Simulation summary

Crystal & Symmetry & Method & Remark & Mean electron effective mass [electron masses] \\
\hline
trigonal SrSnTeO₆ & P312, no. 149 & vdW-DF2 & - & 0.41 \\
orthorhombic Mg₄ZnS₄Te & Imm2, no. 44 & GAM & - & 0.27 \\
tetragonal CsCa₄P₂As & P4/mmm, no. 123 & r2SCAN & - & 0.56 \\
triclinic Ag₂Al₂Se₂TeS & P1, no. 1 & r2SCAN & - & 0.19 \\
tetragonal Ag₃AsS₄ & I4̄2m, no. 121 & HISS & - & 0.23 \\
tetragonal Cd₅S₄Se & I4̄, no. 82 & HLE17 & - & 0.20 \\
rhombohedral NaBiZr₂O₆ & R3, no. 146 & PBEsol & - & 0.66 \\
triclinic Na₂CdZn₃AlGaO₈ & P1, no. 1 & r2SCAN & - & 0.29 \\
rhombohedral Mg₃Zn₄Te₇ & R3m, no. 160 & PBEsol & - & 0.11 \\
trigonal CaZnO₂ & P3₁21, no. 152 & r2SCAN & - & 0.40 \\
tetragonal MgK₂ZnH₄F₂ & I4/mmm, no. 139 & r²SCAN+D4 & - & 0.41 \\
rhombohedral CaMgSe₂ & R3̄m, no. 166 & LDA & - & 0.40 \\
monoclinic MgZnSeTe & Cc, no. 9 & LDA+U & - & 0.13 \\
cubic LiTiPtGa & F4̄3m, no. 216 & r2SCAN & - & 0.76 \\
orthorhombic RbO & Immm, no. 71 & LDA & - & 0.63 \\
rhombohedral CdAl₄As₄Se & R3m, no. 160 & PBEsol & doubtful & 0.10 \\